Simulation summary

When a C atom (bonded to 6 Ti at 2.08 to 2.13 Å; 3.0 Å from the defect's centre; 2.0 Å into the electrode from the electrode's outer plane) at interstitial O (4.0 Å into the electrode from the electrode's outer plane) in a stack of amorphous HfO2 between Ti3AlC(001) electrodes is calculated with DFT-r2SCAN (remark: one small model of the interface; the stack's own moments are left out), the Bader charge of C (ground state) is -2.28 e. We ran HISS on interstitial O near the Al2O3/As-terminated In0.5Ga0.5As(001) interface (3.1 Å into the In0.5Ga0.5As from interface 1, the upper As-terminated (001) face of In0.5Ga0.5As against Al2O3, bonded to 1 As + 1 Ga at charge 0, bonded to 1 Al + 1 Ga at charge -2, Fermi level at the VBM of In0.5Ga0.5As, against O2 molecules) (remark: one site in one model; its depth differs with its charge; not checked against measurements) and found that its formation energy (charge -2) is 0.11 eV. We ran TASK on N_O near the a-Al2O3/a-In3GaZn2O8 interface (at a depth of 6.9 Å in amorphous In3GaZn2O8 from interface 1) (remark: one site in one model; a metastable level in HSE06; the glass itself may hold the carrier; includes a wider rearrangement of the stack; its depth differs with its charge; the same calculation in HSE06 missed its lab check) and found that its transition level above valence band of amorphous In3GaZn2O8 (+5/+4) is 0.83 eV and its transition level above valence band of amorphous In3GaZn2O8 (+4/+3) is 0.12 eV. We ran rev-vdW-DF2 on the reaction Ti(CH3)Cp2* → Ti(CH3)(Cp)* + (Cp)* on Si/Ti-terminated Ti5Si3(0001) (remark: this method missed its lab check; the program warned about an electronic state; an adsorbate's ring lies on the surface, and has nearly left its metal; an earlier saddle may be higher) and found that its activation barrier from the adsorbed reactant is 0.68 eV. When Ga_{Sb} in zinc blende gallium antimonide in F-43m (net magnetization 0 μB (q = 0), 1 μB (q = -1)) is calculated with DFT-HSE06 (remark: the spin is unsure; depends on the cell's size), the transition level above valence band (0/-1) is 0.09 eV and the transition level below conduction band (0/-1) is 0.67 eV. We ran DFT-PBEsol on antisite mixing between the sublattices of cobalt monosilicide (CoSi) in P2_13 (Bragg–Williams order parameter 0.90, with 1 for perfect order and 0 for complete disorder, initialized ferromagnetically) and found that its density is 6.74 g/cm³ and its volume change from the perfect crystal with as many sites (uncertain by 0.5 points or more) is 1.6 %. We ran DFT-r2SCAN on an O atom (bonded to 2 In and 2 Zn; 2.91 Å from the defect) at interstitial H (charge +1; as a hydroxyl; nearest metals Zn at 2.2 Å, Zn at 2.4 Å, Zn at 2.6 Å, Zn at 2.7 Å and In at 2.8 Å) in In-Zn-O in the amorphous phase (In:Zn at. ratio 1:5) (remark: not checked against measurements; a learned potential made the glass; without the cell's charged background, about 0.2 eV higher per unit of positive charge; with the core hole its sign may differ) and found that its initial-state O 1s binding-energy shift (relative to its element's mean in the defect-free film) is -0.21 eV and its initial-state O 1s binding-energy shift (relative to the same atom without the defect) is -0.03 eV. When (CH3)3CNH2* on CH2CHCH2-precovered Ru(0001), 2.9 CH2CHCH2 nm⁻² (cell cross-section 1.02 nm^2) is calculated with optB88-vdW//rev-vdW-DF2 (remark: the same calculation in rev-vdW-DF2 missed its lab check on clean surfaces), the adsorption energy (negative if bound) is -1.05 eV and the change in adsorption energy from the clean surface (positive if weaker) is 0.44 eV. We ran rev-vdW-DF2 on the reaction 5 MoCl5(g) + 3/2 Si2Cl6(g) + 17 H2(g) → Mo5Si3(s) + 34 HCl(g) (remark: this method missed its lab check, putting depositions too far uphill) and found that its electronic reaction energy is 6.81 eV, its reaction free energy with each gas at 1 bar (200 °C) is -0.39 eV, its reaction free energy with each gas at 1 bar (300 °C) is -1.89 eV and its reaction free energy with each gas at 1 bar (400 °C) is -3.36 eV. We ran DFT-r2SCAN on Sr on Hf's site next to Y on Hf's site in HfO2 in Pca21 (in its lowest form at each charge) (remark: not checked against measurements) and found that its lowest principal value of the elastic dipole (positive if it expands the crystal) (charge -1, Fermi level at the valence band top) is 23.5 eV, its middle principal value of the elastic dipole (positive if it expands the crystal) (charge -1, Fermi level at the valence band top) is 28.3 eV and its highest principal value of the elastic dipole (positive if it expands the crystal) (charge -1, Fermi level at the valence band top) is 33.7 eV. When the surface reaction SiH2Cl2* → SiHCl2* + H* on silicon-terminated NbSi2(10-12) precovered with 7.8 CH3/nm² (cell cross-section 1.53 nm^2) is calculated with harmonic transition-state theory on RPBE//rev-vdW-DF2 (remark: the surface itself rearranges; the layer rearranges into a higher form than its reference, and a lower one may exist; may include a further rebuilding of the surface; the barrier may be far too high, as the top wasn't joined to the reactant; no saddle, as the path falls straight to the products), the log10 of the backward rate constant in s⁻¹ (300 °C, per site at unit coverages) is -2.0. When the F_{O}–Al_{Si} center in disilicon dinitride oxide (Si2N2O) in Cmc2_1 (minimum-energy configuration at every charge state) is calculated with DFT-HSE06 (remark: the pair may not be bound; not checked against measurements), the transition level above valence band (0/-2) is 4.86 eV, the pressure coefficient of the transition level's height above the valence band (0/-2) is 2 meV/GPa and the pressure coefficient of the transition level's depth below the conduction band (0/-2) is 56 meV/GPa.